## an isolated pair of neutral Fe and Br atoms, lowest electronic state found, relative to the separate atoms
scalar-relativistic MP2 results
remark: not checked against measurements
energy relative to the separated atoms at R = 0.4 Å: 2845.0 eV
energy relative to the separated atoms at R = 0.45 Å: 2003.1 eV
energy relative to the separated atoms at R = 0.5 Å: 1460.4 eV
energy relative to the separated atoms at R = 0.6 Å: 825.9 eV
energy relative to the separated atoms at R = 0.7 Å: 485.0 eV
energy relative to the separated atoms at R = 0.8 Å: 289.3 eV

## As + Se system (two neutral atoms in free space), lowest electronic state found, relative to the separated-atom limit
scalar-relativistic CCSD(T) results
remark: not checked against measurements
energy relative to the separated atoms at R = 1.3 Å: 32.47 eV
energy relative to the separated atoms at R = 1.4 Å: 19.60 eV
energy relative to the separated atoms at R = 1.5 Å: 10.94 eV
energy relative to the separated atoms at R = 1.6 Å: 5.211 eV
energy relative to the separated atoms at R = 1.8 Å: -0.811 eV
energy relative to the separated atoms at R = 2 Å: -2.853 eV

## Ge + Pt system (two neutral atoms in free space), lowest electronic state found, relative to the separated-atom limit
scalar-relativistic MP2 results
remark: not checked against measurements; lacks spin-orbit coupling, which matters here
energy relative to the separated atoms at R = 1.6 Å: 4.676 eV
energy relative to the separated atoms at R = 1.8 Å: -2.941 eV
energy relative to the separated atoms at R = 2 Å: -5.361 eV

## Na + Cl system (two neutral atoms in free space), lowest electronic state found, relative to the separated-atom limit
scalar-relativistic LDA results
remark: not checked against measurements
energy relative to the separated atoms at R = 1.5 Å: 4.365 eV
energy relative to the separated atoms at R = 1.6 Å: 1.319 eV
energy relative to the separated atoms at R = 1.8 Å: -2.291 eV
energy relative to the separated atoms at R = 2 Å: -3.872 eV

## Ni + Cs system (two neutral atoms in free space), lowest electronic state found, relative to the separated-atom limit
scalar-relativistic CCSD(T) results
remark: not checked against measurements
energy relative to the separated atoms at R = 0.45 Å: 3114.1 eV
energy relative to the separated atoms at R = 0.6 Å: 1213.8 eV
energy relative to the separated atoms at R = 0.7 Å: 716.0 eV
energy relative to the separated atoms at R = 0.8 Å: 430.7 eV
energy relative to the separated atoms at R = 0.9 Å: 258.3 eV
energy relative to the separated atoms at R = 1 Å: 156.3 eV

## Na + Re system (two neutral atoms in free space), lowest electronic state found, relative to the separated-atom limit
scalar-relativistic PBE0 results
remark: not checked against measurements; lacks spin-orbit coupling, which matters here
energy relative to the separated atoms at R = 2.6 Å: -0.032 eV

## an isolated pair of neutral Zn and Pt atoms, lowest electronic state found, relative to the separate atoms
scalar-relativistic r2SCAN results
remark: not checked against measurements; lacks spin-orbit coupling, which matters here
energy relative to the separated atoms at R = 1 Å: 174.5 eV
energy relative to the separated atoms at R = 1.1 Å: 109.3 eV
energy relative to the separated atoms at R = 1.2 Å: 68.63 eV
energy relative to the separated atoms at R = 1.3 Å: 42.83 eV
energy relative to the separated atoms at R = 1.4 Å: 26.26 eV
energy relative to the separated atoms at R = 1.5 Å: 15.57 eV

## Nb + Tc system (two neutral atoms in free space), lowest electronic state found, relative to the separated-atom limit
scalar-relativistic CCSD(T) results
remark: not checked against measurements
energy relative to the separated atoms at R = 1 Å: 176.8 eV

## Ru + W system (two neutral atoms in free space), lowest electronic state found, relative to the separated-atom limit
scalar-relativistic r2SCAN results
remark: not checked against measurements
energy relative to the separated atoms at R = 0.8 Å: 636.4 eV
energy relative to the separated atoms at R = 0.9 Å: 371.9 eV
energy relative to the separated atoms at R = 1 Å: 219.5 eV

## an isolated pair of neutral V and Y atoms, lowest electronic state found, relative to the separate atoms
scalar-relativistic ωB97M-V results
remark: not checked against measurements
energy relative to the separated atoms at R = 0.25 Å: 9367.8 eV
energy relative to the separated atoms at R = 0.3 Å: 6200.2 eV
energy relative to the separated atoms at R = 0.35 Å: 4212.1 eV
energy relative to the separated atoms at R = 0.4 Å: 2894.4 eV
energy relative to the separated atoms at R = 0.45 Å: 2066.5 eV
energy relative to the separated atoms at R = 0.5 Å: 1521.1 eV

## Cd + In system (two neutral atoms in free space), lowest electronic state found, relative to the separated-atom limit
scalar-relativistic MP2 results
remark: not checked against measurements
energy relative to the separated atoms at R = 0.9 Å: 418.0 eV
energy relative to the separated atoms at R = 1 Å: 271.9 eV
energy relative to the separated atoms at R = 1.2 Å: 116.7 eV
energy relative to the separated atoms at R = 1.3 Å: 75.37 eV
energy relative to the separated atoms at R = 1.4 Å: 48.93 eV
energy relative to the separated atoms at R = 1.5 Å: 32.05 eV

## an isolated pair of neutral S and Cd atoms, lowest electronic state found, relative to the separate atoms
scalar-relativistic r2SCAN results
remark: not checked against measurements
energy relative to the separated atoms at R = 0.25 Å: 8194.2 eV
energy relative to the separated atoms at R = 0.3 Å: 5459.9 eV
energy relative to the separated atoms at R = 0.35 Å: 3778.3 eV
energy relative to the separated atoms at R = 0.4 Å: 2644.7 eV
energy relative to the separated atoms at R = 0.45 Å: 1902.1 eV
energy relative to the separated atoms at R = 0.5 Å: 1405.2 eV

## In + Tl system (two neutral atoms in free space), lowest electronic state found, relative to the separated-atom limit
scalar-relativistic MP2 results
remark: not checked against measurements
energy relative to the separated atoms at R = 0.9 Å: 529.8 eV
energy relative to the separated atoms at R = 1 Å: 338.5 eV
energy relative to the separated atoms at R = 1.1 Å: 221.0 eV

## N + Sr system (two neutral atoms in free space), lowest electronic state found, relative to the separated-atom limit
scalar-relativistic r2SCAN results
remark: not checked against measurements
energy relative to the separated atoms at R = 1.6 Å: 0.171 eV
energy relative to the separated atoms at R = 1.8 Å: -1.412 eV
energy relative to the separated atoms at R = 2 Å: -1.653 eV

## Ga + Xe system (two neutral atoms in free space), lowest electronic state found, relative to the separated-atom limit
scalar-relativistic r2SCAN results
remark: not checked against measurements
energy relative to the separated atoms at R = 1.3 Å: 57.36 eV
energy relative to the separated atoms at R = 1.4 Å: 39.96 eV
energy relative to the separated atoms at R = 1.5 Å: 28.04 eV
energy relative to the separated atoms at R = 1.6 Å: 19.76 eV
energy relative to the separated atoms at R = 1.8 Å: 9.908 eV
energy relative to the separated atoms at R = 2 Å: 5.012 eV

## an isolated pair of neutral B and I atoms, lowest electronic state found, relative to the separate atoms
scalar-relativistic LDA results
remark: not checked against measurements; the basis may hold a barely bound electron too tightly
energy relative to the separated atoms at R = 0.15 Å: 8741.5 eV

## P + Cs system (two neutral atoms in free space), lowest electronic state found, relative to the separated-atom limit
scalar-relativistic Hartree-Fock results
remark: not checked against measurements
energy relative to the separated atoms at R = 2 Å: 5.037 eV
energy relative to the separated atoms at R = 2.2 Å: 3.120 eV
energy relative to the separated atoms at R = 2.4 Å: 1.740 eV
energy relative to the separated atoms at R = 2.6 Å: 0.670 eV

## Mg + Co system (two neutral atoms in free space), lowest electronic state found, relative to the separated-atom limit
scalar-relativistic LDA results
remark: not checked against measurements
energy relative to the separated atoms at R = 0.45 Å: 869.9 eV
energy relative to the separated atoms at R = 0.5 Å: 636.2 eV
energy relative to the separated atoms at R = 0.6 Å: 364.0 eV
energy relative to the separated atoms at R = 0.7 Å: 222.3 eV
energy relative to the separated atoms at R = 0.8 Å: 136.7 eV
energy relative to the separated atoms at R = 0.9 Å: 82.55 eV

## an isolated pair of neutral Ag and Re atoms, lowest electronic state found, relative to the separate atoms
scalar-relativistic CCSD(T) results
remark: not checked against measurements; lacks spin-orbit coupling, which matters here
energy relative to the separated atoms at R = 1.1 Å: 161.7 eV
energy relative to the separated atoms at R = 1.2 Å: 103.2 eV
energy relative to the separated atoms at R = 1.3 Å: 66.81 eV
energy relative to the separated atoms at R = 1.4 Å: 43.92 eV
energy relative to the separated atoms at R = 1.5 Å: 29.08 eV
energy relative to the separated atoms at R = 1.6 Å: 19.25 eV

## an isolated pair of neutral Ca and Sr atoms, lowest electronic state found, relative to the separate atoms
scalar-relativistic r2SCAN results
remark: not checked against measurements
energy relative to the separated atoms at R = 3.25 Å: 0.240 eV
energy relative to the separated atoms at R = 3.5 Å: 0.136 eV
energy relative to the separated atoms at R = 3.75 Å: -0.076 eV
energy relative to the separated atoms at R = 4 Å: -0.191 eV

## He + Au system (two neutral atoms in free space), lowest electronic state found, relative to the separated-atom limit
scalar-relativistic ωB97M-V results
remark: not checked against measurements
energy relative to the separated atoms at R = 0.1 Å: 9629.4 eV
energy relative to the separated atoms at R = 0.125 Å: 6560.1 eV
energy relative to the separated atoms at R = 0.15 Å: 4666.6 eV
energy relative to the separated atoms at R = 0.2 Å: 2583.6 eV
energy relative to the separated atoms at R = 0.25 Å: 1582.6 eV
energy relative to the separated atoms at R = 0.3 Å: 1043.2 eV

## Au + Au system (two neutral atoms in free space), lowest electronic state found, relative to the separated-atom limit
scalar-relativistic r2SCAN results
remark: not checked against measurements
energy relative to the separated atoms at R = 1 Å: 360.7 eV
energy relative to the separated atoms at R = 1.1 Å: 230.7 eV
energy relative to the separated atoms at R = 1.2 Å: 148.8 eV
energy relative to the separated atoms at R = 1.3 Å: 96.53 eV
energy relative to the separated atoms at R = 1.4 Å: 61.65 eV
energy relative to the separated atoms at R = 1.5 Å: 38.95 eV

## Sn + Ir system (two neutral atoms in free space), lowest electronic state found, relative to the separated-atom limit
scalar-relativistic LDA results
remark: not checked against measurements
energy relative to the separated atoms at R = 0.9 Å: 471.9 eV
energy relative to the separated atoms at R = 1 Å: 296.9 eV

## Hf + Bi system (two neutral atoms in free space), lowest electronic state found, relative to the separated-atom limit
scalar-relativistic CCSD(T) results
remark: not checked against measurements
energy relative to the separated atoms at R = 1.1 Å: 225.2 eV

## Ca + Sb system (two neutral atoms in free space), lowest electronic state found, relative to the separated-atom limit
scalar-relativistic Hartree-Fock results
remark: not checked against measurements
energy relative to the separated atoms at R = 0.25 Å: 10517.8 eV
energy relative to the separated atoms at R = 0.3 Å: 6898.8 eV
energy relative to the separated atoms at R = 0.35 Å: 4654.6 eV
energy relative to the separated atoms at R = 0.4 Å: 3273.3 eV
energy relative to the separated atoms at R = 0.45 Å: 2382.5 eV
energy relative to the separated atoms at R = 0.5 Å: 1787.3 eV

## Cd + Hg system (two neutral atoms in free space), lowest electronic state found, relative to the separated-atom limit
scalar-relativistic PBE0 results
remark: not checked against measurements
energy relative to the separated atoms at R = 1.5 Å: 41.23 eV
energy relative to the separated atoms at R = 1.6 Å: 27.32 eV
energy relative to the separated atoms at R = 1.8 Å: 12.03 eV
energy relative to the separated atoms at R = 2 Å: 5.326 eV
energy relative to the separated atoms at R = 2.2 Å: 2.356 eV
energy relative to the separated atoms at R = 2.4 Å: 1.026 eV

## Si + Co system (two neutral atoms in free space), lowest electronic state found, relative to the separated-atom limit
scalar-relativistic MP2 results
remark: not checked against measurements
energy relative to the separated atoms at R = 0.2 Å: 7238.2 eV
energy relative to the separated atoms at R = 0.25 Å: 4613.8 eV
energy relative to the separated atoms at R = 0.3 Å: 3012.6 eV
energy relative to the separated atoms at R = 0.35 Å: 2035.6 eV
energy relative to the separated atoms at R = 0.4 Å: 1424.2 eV
energy relative to the separated atoms at R = 0.45 Å: 1022.4 eV

## Ca + In system (two neutral atoms in free space), lowest electronic state found, relative to the separated-atom limit
scalar-relativistic MP2 results
remark: not checked against measurements
energy relative to the separated atoms at R = 1.3 Å: 49.73 eV
energy relative to the separated atoms at R = 1.4 Å: 34.81 eV
energy relative to the separated atoms at R = 1.5 Å: 24.56 eV
energy relative to the separated atoms at R = 1.6 Å: 17.48 eV
energy relative to the separated atoms at R = 1.8 Å: 9.020 eV
energy relative to the separated atoms at R = 2 Å: 4.626 eV

## Sn + Tl system (two neutral atoms in free space), lowest electronic state found, relative to the separated-atom limit
scalar-relativistic Hartree-Fock results
remark: not checked against measurements; lacks spin-orbit coupling, which matters here
energy relative to the separated atoms at R = 1.2 Å: 149.7 eV
energy relative to the separated atoms at R = 1.3 Å: 97.40 eV
energy relative to the separated atoms at R = 1.4 Å: 63.82 eV
energy relative to the separated atoms at R = 1.5 Å: 42.18 eV
energy relative to the separated atoms at R = 1.6 Å: 28.08 eV
energy relative to the separated atoms at R = 1.8 Å: 12.61 eV

## Cl + Te system (two neutral atoms in free space), lowest electronic state found, relative to the separated-atom limit
scalar-relativistic r2SCAN results
remark: not checked against measurements
energy relative to the separated atoms at R = 0.25 Å: 9223.5 eV
energy relative to the separated atoms at R = 0.3 Å: 6154.3 eV
energy relative to the separated atoms at R = 0.35 Å: 4168.8 eV
energy relative to the separated atoms at R = 0.4 Å: 2927.3 eV
energy relative to the separated atoms at R = 0.45 Å: 2128.4 eV
energy relative to the separated atoms at R = 0.5 Å: 1595.1 eV

## Na + Tc system (two neutral atoms in free space), lowest electronic state found, relative to the separated-atom limit
scalar-relativistic ωB97M-V results
remark: not checked against measurements
energy relative to the separated atoms at R = 1.1 Å: 55.26 eV
energy relative to the separated atoms at R = 1.2 Å: 36.86 eV
energy relative to the separated atoms at R = 1.3 Å: 24.30 eV
energy relative to the separated atoms at R = 1.4 Å: 15.87 eV
energy relative to the separated atoms at R = 1.5 Å: 10.56 eV
energy relative to the separated atoms at R = 1.6 Å: 7.221 eV

## Ru + Lu system (two neutral atoms in free space), lowest electronic state found, relative to the separated-atom limit
scalar-relativistic CCSD(T) results
remark: not checked against measurements; less sure, as one determinant describes the pair poorly
energy relative to the separated atoms at R = 1.5 Å: 12.17 eV
energy relative to the separated atoms at R = 1.6 Å: 5.267 eV
energy relative to the separated atoms at R = 1.8 Å: -0.945 eV